Computed values

Within G0W0@ωB97X-D3(BJ)//ωB97X-D3(BJ), gaseous Ga(NEtMe)3 (name: tris(ethylmethylamido)gallium) (remark: not checked against measurements) is found to have an IE of occupied level 2, numbered from the top with degenerate levels merged of 8.6 eV, an IE of occupied level 3, numbered from the top with degenerate levels merged of 10.9 eV, an IE of occupied level 4, numbered from the top with degenerate levels merged of 12.2 eV, an IE of occupied level 5, numbered from the top with degenerate levels merged of 12.4 eV, an IE of occupied level 6, numbered from the top with degenerate levels merged of 12.8 eV and an IE of occupied level 7, numbered from the top with degenerate levels merged of 13.3 eV.
Within G0W0@ωB97X-D3(BJ)//ωB97X-D3(BJ), gaseous AlMe3(py) (name: trimethyl(pyridine)aluminium) (remark: not checked against measurements) is found to have an IE of occupied level 2, numbered from the top with degenerate levels merged of 10.6 eV, an IE of occupied level 3, numbered from the top with degenerate levels merged of 10.8 eV, an IE of occupied level 4, numbered from the top with degenerate levels merged of 11.6 eV, an IE of occupied level 5, numbered from the top with degenerate levels merged of 12.6 eV, an IE of occupied level 6, numbered from the top with degenerate levels merged of 13.0 eV and an IE of occupied level 7, numbered from the top with degenerate levels merged of 13.1 eV.
gaseous InBr3(OMe2) (name: tribromo(dimethyl ether)indium) was studied in G0W0@ωB97X-D3(BJ)//ωB97X-D3(BJ) (remark: not checked against measurements), where its IE of occupied level 2, numbered from the top with degenerate levels merged equals 10.5 eV, its IE of occupied level 3, numbered from the top with degenerate levels merged equals 10.9 eV, its IE of occupied level 4, numbered from the top with degenerate levels merged equals 11.7 eV, its IE of occupied level 5, numbered from the top with degenerate levels merged equals 11.8 eV, its IE of occupied level 6, numbered from the top with degenerate levels merged equals 12.3 eV and its IE of occupied level 7, numbered from the top with degenerate levels merged equals 13.4 eV.
gaseous [AlF3]2 (name: aluminium trifluoride dimer) was studied in G0W0@ωB97X-D3(BJ)//ωB97X-D3(BJ) (remark: not checked against measurements), where its IE of occupied level 2, numbered from the top with degenerate levels merged equals 16.2 eV, its IE of occupied level 3, numbered from the top with degenerate levels merged equals 16.9 eV, its IE of occupied level 4, numbered from the top with degenerate levels merged equals 17.7 eV, its IE of occupied level 5, numbered from the top with degenerate levels merged equals 18.0 eV, its IE of occupied level 6, numbered from the top with degenerate levels merged equals 19.0 eV and its IE of occupied level 7, numbered from the top with degenerate levels merged equals 19.8 eV.